Simulation summary

## ordered Hf0.5Ti0.5O2 (space group Pmc2_1), neutral Ti vacancy, 24-atom cell, μi = μi(pure element)
DFT-PBEsol results
remark: doubtful
ΔEf: 16.17 eV

## Zr2Hf2C3N (space group R-3m), neutral O interstitial, 32-atom cell, μi = μi(pure element)
BLYP results
remark: doubtful: it includes the strain energy of another functional's geometry
ΔEf: 1.62 eV

## NiCoSi4 (space group R-3m), neutral Ni-on-Si antisite (4-fold site), 24-atom cell, μi = μi(pure element)
SevenNet-0 (machine-learned potential) results
ΔEf: -0.25 eV

## AlY2Si2 (space group C2/m), neutral Al-on-Y antisite, 35-atom cell, μi = μi(pure element)
MACE-MPA-0 (machine-learned potential) results
ΔEf: 2.62 eV

## Sc2AlN3 (space group P21/m), neutral Sc-on-Al antisite, 24-atom cell, from the pure elements
DFT (LDA) results
ΔEf: -1.83 eV

## ordered Sn0.5Si0.5O2 (space group Cmmm), neutral Si vacancy, in-plane biaxial strain of +1.5%, (001)-oriented ({001} in the tetragonal setting), supercell size 24 atoms, elemental reference states
DFT-PBEsol results
ΔEf: 13.52 eV

## InGaCu2O4 (space group P-3m1), neutral Ga-on-Cu antisite, 32-atom cell, μi = μi(pure element)
DFT (LDA) results
remark: doubtful: it includes the strain energy of another functional's geometry
ΔEf: -0.34 eV

## HgLiP (space group R3m), neutral Hg vacancy, biaxially strained by +3% in the (111) plane, supercell of 24 atoms, pure-element chemical potentials
DFT-r2SCAN results
remark: doubtful: it includes the strain energy of another functional's geometry
ΔEf: 1.65 eV

## ZrNb3B8 (space group P6/mmm), neutral B vacancy (site 1 of 2), 24-atom cell, from the pure elements
PET-MAD-S 1.6 (machine-learned potential) results
ΔEf: 1.22 eV

## Al3CuNi2 (space group Cmmm), neutral Cu vacancy, 24-atom cell, μi = μi(pure element)
PET-OMat-S (machine-learned potential) results
ΔEf: 0.32 eV

## FeBi2ScO6 (space group R3), neutral Bi vacancy (site 2 of 2), 30-atom cell, μi = μi(pure element)
DFT (LDA) results
remark: doubtful: it includes the strain energy of another functional's geometry
ΔEf: 4.16 eV

## ordered ZnS0.5Se0.5 (space group P3m1), neutral Zn vacancy (site 2 of 6), 36-atom cell, μi = μi(pure element)
DFT (LDA) results
remark: doubtful: it includes the strain energy of another functional's geometry
ΔEf: 4.14 eV